TiAgAl [I4mm] | GGA-PBEsol | ΔH_f -0.24 eV atom⁻¹
ordered TaAs0.25P0.75 [C2, monoclinic] | GGA-PBEsol | ΔH_f -0.90 eV atom⁻¹
InB2N2P [P3m1, trigonal] | LAK | ΔH_f -0.13 eV atom⁻¹
NbTaVC2 [R3m, rhombohedral] | GGA-PBEsol | ΔH_f -0.57 eV atom⁻¹
HfTaC2 [P4/mmm, tetragonal] | MACE-MPA-0 (machine-learned potential) | ΔH_f -0.87 eV atom⁻¹
SrPbMo2O8 [I-4] | GGA-PBEsol | ΔH_f -2.26 eV atom⁻¹
ordered Sr0.5Ca0.5Fe2As2 [Cmmm, orthorhombic] | LDA | ΔH_f -0.66 eV atom⁻¹
TaW2 [I4/mmm, tetragonal] | GGA-PBEsol | ΔH_f -0.11 eV atom⁻¹
AlIn2N2P [I-4m2, tetragonal] | GGA-PBEsol | ΔH_f -0.34 eV atom⁻¹
Rb2PtC2 [P-3m1] | r²SCAN | ΔH_f -0.21 eV atom⁻¹
TaNbSi [P3m1] | r²SCAN | ΔH_f -0.05 eV atom⁻¹
Ti2VCN2 [I4mm, tetragonal] | GGA-PBEsol | ΔH_f -1.37 eV atom⁻¹